Compound & Case & Method & Remark & Shortest Zn–O separation, defect charge -2 [Å] \\
\hline
rhombohedral LAO & Zn_i center & DD-RSH-CAM & this charge state isn't settled & 2.15 \\